bare CoSi2(111), ending in a Si-Co-Si trilayer, Si atom (in C4H12NSi; bonded to 2 H and N, and to Co of the surface) of reacted SiH3(NEt2) (split into C4H12NSi (on Co and Si) and H (on Co and Si)), coverage 0.91 per nm² / PBEsol ΔSCF on r2SCAN+rVV10 geometries (remark: not checked against measurements; other products may be lower) / core-level Si 2p3/2 binding-energy shift (relative to Si bonded to 3 H and N in gaseous SiH3(NEt2), after adding the adsorbate-free surface's work function): -1.12 eV
β-Si3N4(0001) (6.0 NH2/nm², 6.0 NH/nm²), Si atom (bonded to 2 F, and to N of the surface) of intact adsorbed SiF2, at a coverage of 0.67/nm² / PBEsol ΔSCF on r2SCAN+rVV10 geometries (remark: not checked against measurements; at best metastable, as a reacted form is lower) / XPS chemical shift of Si 2p3/2 vs. Si bonded to 2 F in SiF2(g): -4.83 eV
structurally distorted (100)-oriented cubic TaN with a bare surface, Si atom (in H4NSi2; bonded to 3 H and N) of reacted trisilylamine (split into SiH2 (on N and Ta), 3 × H (on Ta) and H4NSi2 (on N and Ta)), at a coverage of 0.65/nm² / PBEsol ΔSCF on r2SCAN+rVV10 geometries (remark: not checked against measurements; the thin slab distorts; the surface is metastable, as it has a lower form; the slab is probably too thin, so it may be 0.4 eV off; other products may be lower) / Si 2p3/2 binding energy shift relative to Si bonded to 3 H and N in gas-phase SiH3(NSi2H6), with the work function of the adsorbate-free surface added: -2.34 eV
H–Si(100)(2×1) with one Si–H bond per dimer atom, Si atom (in Cl2Si; bonded to 2 Cl, and to 2 Si of the surface) of reacted SiCl2 (inserted into a surface Si-Si bond), at a coverage of 0.85/nm² / r2SCAN ΔSCF on r2SCAN+rVV10 geometries (remark: not checked against measurements; other products may be lower) / XPS chemical shift of Si 2p3/2 vs. Si bonded to 2 Cl in SiCl2(g): -3.51 eV / initial-state contribution to the Si 2p3/2 core-level shift relative to Si bonded to 2 Cl in gas-phase SiCl2: -0.56 eV / final-state term of ΔBE(Si 2p3/2) vs. gas-phase SiCl2 (reference Si bonded to 2 Cl): -2.95 eV
(101) surface of α-cristobalite SiO2 with a single-silanol density of 4.9 nm⁻², Si atom (in a molecule with no bond to the surface; bonded to 4 O) of intact adsorbed Si(OEt)4, at a coverage of 0.61/nm² / PBEsol ΔSCF on r2SCAN+rVV10 geometries (remark: not checked against measurements) / core-level Si 2p3/2 binding-energy shift (relative to Si bonded to 4 O in gaseous Si(OEt)4): 0.84 eV
clean NiSi(010) (Pnma setting, b the shortest axis), Si atom (in F3Si; bonded to 3 F, and to Si of the surface) of reacted SiF4 (split into F3Si (on Si) and F (on Si)), at a coverage of 0.89/nm² / r2SCAN ΔSCF on r2SCAN+rVV10 geometries (remark: not checked against measurements; the thin slab distorts; the surface is metastable, as it has a lower form; other products may be lower) / work-function-corrected Si 2p3/2 binding energy shift vs. Si with 4 bonded F neighbours in SiF4 vapour (Φ of the adsorbate-free surface added): -4.86 eV / silicon 2p3/2 chemical shift (initial-state part, relative to silicon bonded to 4 F in SiF4 vapour, after adding the work function of the surface without adsorbates): -1.37 eV / relaxation contribution to the Si 2p3/2 chemical shift relative to Si bonded to 4 F in the free SiF4 molecule, after addition of the adsorbate-free substrate's work function: -3.49 eV
clean Rh(111), Si atom (in C2H6NSi; bonded to N, and to 3 Rh of the surface) of reacted SiH3(NMe2) (split into C2H6NSi (on Rh) and 3 × H (on Rh)), at a coverage of 1.01/nm² / r2SCAN ΔSCF on r2SCAN+rVV10 geometries (remark: not checked against measurements; other products may be lower) / core-level Si 2p3/2 binding-energy shift (relative to Si bonded to 3 H and N in gaseous SiH3(NMe2), after adding the adsorbate-free surface's work function): -2.23 eV / initial-state part of the Si 2p3/2 shift (relative to Si bonded to 3 H and N in gaseous SiH3(NMe2), after adding the adsorbate-free surface's work function): 1.32 eV / final-state (screening) part of the Si 2p3/2 shift (relative to Si bonded to 3 H and N in gaseous SiH3(NMe2), after adding the adsorbate-free surface's work function): -3.55 eV
clean (110) surface of GaAs, Si atom (in ClH2Si; bonded to 2 H and Cl, and to As of the surface) of reacted SiH2Cl2 (split into ClH2Si (on As) and Cl (on Ga)), at a coverage of 0.74/nm² / PBEsol ΔSCF on r2SCAN+rVV10 geometries (remark: not checked against measurements; other products may be lower) / Si 2p3/2 core-electron binding energy shift (ΔCEBE) from Si attached to 2 H and 2 Cl in an isolated SiH2Cl2 molecule: -2.48 eV
clean monoclinic HfO2(-111) surface, Si atom (in C4H12NSi; bonded to 2 H and N, and to O of the surface) of reacted SiH2(NHtBu)2 (split into C4H12NSi (on Hf and O) and C4H10N (on Hf)), at a coverage of 0.76/nm² / r2SCAN ΔSCF on r2SCAN+rVV10 geometries (remark: not checked against measurements; other products may be lower) / core-level Si 2p3/2 binding-energy shift (relative to Si bonded to 2 H and 2 N in gaseous SiH2(NHtBu)2): 0.88 eV / initial-state part of the Si 2p3/2 shift (relative to Si bonded to 2 H and 2 N in gaseous SiH2(NHtBu)2): 1.96 eV / final-state (screening) part of the Si 2p3/2 shift (relative to Si bonded to 2 H and 2 N in gaseous SiH2(NHtBu)2): -1.08 eV
bare, unpassivated (001) surface of the C54 polymorph of TiSi2, Si atom (in C8H21N2Si; bonded to H and 2 N, and to Si of the surface) of reacted SiH2(NHtBu)2 (split into C8H21N2Si (on Si and Ti) and H (on Si)), at a coverage of 0.64/nm² / RPBE ΔSCF on r2SCAN+rVV10 geometries (remark: not checked against measurements; the thin slab distorts; the surface is metastable, as it has a lower form; other products may be lower) / core-level Si 2p3/2 binding-energy shift (relative to Si bonded to 2 H and 2 N in gaseous SiH2(NHtBu)2, after adding the adsorbate-free surface's work function): -1.37 eV
Ru(0001) with one hcp-bound O atom per four top-layer Ru atoms (2×2 periodicity), Si atom (bonded to 3 H and N, and to Ru of the surface) of intact adsorbed SiH3(NiPr2), at a coverage of 0.99/nm² / PBEsol ΔSCF on r2SCAN+rVV10 geometries (remark: not checked against measurements; at best metastable, as a reacted form is lower) / Si 2p3/2 binding energy shift relative to Si bonded to 3 H and N in gas-phase SiH3(NiPr2), with the work function of the adsorbate-free surface added: -0.61 eV
bare, unpassivated amorphous InGaZnO4, Si atom (in ClH2Si; bonded to 2 H and Cl, and to O of the surface) of reacted SiH2Cl2 (split into ClH2Si (on O and Zn) and Cl (on Ga)), at a coverage of 0.86/nm² / PBEsol ΔSCF on r2SCAN+rVV10 geometries (remark: not checked against measurements; one small patch, and a learned potential made the glass; other products may be lower) / Si 2p3/2 core-electron binding energy shift (ΔCEBE) from Si attached to 2 H and 2 Cl in an isolated SiH2Cl2 molecule: -0.88 eV
bare (0001) surface of α-Al2O3, Si atom (bonded to N and 3 C) of intact adsorbed SiMe3(NMe2), at a coverage of 0.73/nm² / HSE06 ΔSCF on r2SCAN+rVV10 geometries (remark: not checked against measurements) / Si 2p3/2 core-electron binding energy shift (ΔCEBE) from Si attached to N and 3 C in an isolated Me3SiNMe2 molecule: 0.36 eV
OH/H-terminated Ge(100)-(2×1) (one of each per dimer, all OH on the same side of the dimer row), Si atom (in SiH3; bonded to 3 H, and to O of the surface) of the adsorbed product of the step O-H* + SiH3(NiPr2) → O-SiH3* + HNiPr2, at a coverage of 0.78/nm² / HSE06 ΔSCF on r2SCAN+rVV10 geometries (remark: not checked against measurements; the product may have lower forms) / Si 2p3/2 core-level shift with respect to gaseous SiH3(NiPr2) (its Si bound to 3 H and N): -0.74 eV
TiN(111) slab capped by a complete O plane in place of the next N plane, with one O–H bond per three capping O atoms, Si atom (in C6H19N2Si, which has no bond to the surface; bonded to 2 N and 2 C) of reacted SiMe2(NMe2)2 (turned into C6H19N2Si (with H from the slab, with no bond to the surface)), at a coverage of 1.08/nm² / PBEsol ΔSCF on r2SCAN+rVV10 geometries (remark: not checked against measurements; an idealized termination; other products may be lower; the hole is probably overscreened in this small cell; a charge-transfer final state, so the main line may lie higher) / core-level Si 2p3/2 binding-energy shift (relative to Si bonded to 2 N and 2 C in gaseous SiMe2(NMe2)2, after adding the adsorbate-free surface's work function): 0.79 eV
clean Ir(111), Si atom (in C2H6ClSi; bonded to 2 C and Cl, and to Ir of the surface) of reacted SiMe2Cl2 (split into C2H6ClSi (on Ir) and Cl (on Ir)), at a coverage of 0.98/nm² / PBEsol ΔSCF on r2SCAN+rVV10 geometries (remark: not checked against measurements; other products may be lower) / core-level Si 2p3/2 binding-energy shift (relative to Si bonded to 2 C and 2 Cl in gaseous SiMe2Cl2, after adding the adsorbate-free surface's work function): -2.31 eV
clean Mo(110), Si atom (bonded to 3 C and Cl) of intact adsorbed SiMe3Cl, at a coverage of 0.89/nm² / PBEsol ΔSCF on r2SCAN+rVV10 geometries (remark: not checked against measurements; at best metastable, as a reacted form is lower) / ΔBE(Si 2p3/2) vs. Si bonded to 3 C and Cl in Me3SiCl(g) after adding Φ of the adsorbate-free surface: -0.76 eV
clean (110) surface of RuAl, Si atom (bonded to O and 3 C) of intact adsorbed SiMe3(OH), at a coverage of 1.00/nm² / PBEsol ΔSCF on r2SCAN+rVV10 geometries (remark: not checked against measurements; the hole is probably overscreened in this small cell) / core-level Si 2p3/2 binding-energy shift (relative to Si bonded to O and 3 C in gaseous SiMe3(OH), after adding the adsorbate-free surface's work function): -0.31 eV
clean (10-10) surface of AlN, Si atom (in C3H9Si; bonded to 3 C, and to N of the surface) of reacted SiMe4 (split into C3H9Si (on Al and N) and CH3 (on Al)), at a coverage of 1.08/nm² / r2SCAN ΔSCF on r2SCAN+rVV10 geometries (remark: not checked against measurements; other products may be lower) / core-level Si 2p3/2 binding-energy shift (relative to Si bonded to 4 C in gaseous SiMe4): 0.15 eV / initial-state part of the Si 2p3/2 shift (relative to Si bonded to 4 C in gaseous SiMe4): 1.43 eV / final-state (screening) part of the Si 2p3/2 shift (relative to Si bonded to 4 C in gaseous SiMe4): -1.28 eV
(0001)-oriented wurtzite-phase ZnO, surface-hydroxylated to 5.6 bridging OH groups/nm², Si atom (in C3H9Si; bonded to 3 C, and to O of the surface) of reacted SiMe3Cl (split into C3H9Si (on O) and Cl (on Zn)), at a coverage of 0.92/nm² / r2SCAN ΔSCF on r2SCAN+rVV10 geometries (remark: not checked against measurements; the slab has an unscreened polarization field; other products may be lower) / Si 2p3/2 XPS chemical shift vs. Si bonded to 3 C and one Cl in gas-phase TMCS: -3.38 eV / initial-state part of the Si 2p3/2 shift (relative to Si bonded to 3 C and Cl in gaseous SiMe3Cl): -2.38 eV / final-state (screening) part of the Si 2p3/2 shift (relative to Si bonded to 3 C and Cl in gaseous SiMe3Cl): -1.00 eV
clean W(110), Si atom (in H7NSi3; bonded to 2 H and N, and to 2 W of the surface; Si-N 1.82 Å, Si-surface W 2.53 to 2.65 Å) of reacted trisilylamine (split into H8NSi3 (on W) and H (on W)), at a coverage of 0.88/nm² / r2SCAN ΔSCF on r2SCAN+rVV10 geometries (remark: not checked against measurements; other products may be lower) / Si 2p3/2 binding energy shift relative to Si bonded to 3 H and N in gas-phase SiH3(NSi2H6), with the work function of the adsorbate-free surface added: -1.65 eV / initial-state part of the Si 2p3/2 shift (relative to Si bonded to 3 H and N in gaseous SiH3(NSi2H6), after adding the adsorbate-free surface's work function): 1.39 eV / final-state (screening) part of the Si 2p3/2 shift (relative to Si bonded to 3 H and N in gaseous SiH3(NSi2H6), after adding the adsorbate-free surface's work function): -3.04 eV
bare NiAl(110), Si atom (in H7NSi3; bonded to 2 H and N, and to 2 Ni and Al of the surface) of reacted trisilylamine (split into H7NSi3 (on Al and Ni) and 2 × H (on Ni)), coverage 1.08 per nm² / PBEsol ΔSCF on r2SCAN+rVV10 geometries (remark: not checked against measurements; other products may be lower) / Si 2p3/2 binding energy shift relative to Si bonded to 3 H and N in gas-phase SiH3(NSi2H6), with the work function of the adsorbate-free surface added: -1.95 eV
clean monoclinic ZrO2(-111) surface, Si atom (bonded to 2 N and 2 C) of intact adsorbed SiMe2(NMe2)2, at a coverage of 0.75/nm² / HSE06 ΔSCF on r2SCAN+rVV10 geometries (remark: not checked against measurements) / ΔE_b(Si 2p3/2) vs. gas-phase (CH3)2Si[N(CH3)2]2 (Si bonded to 2 N and 2 C): 0.85 eV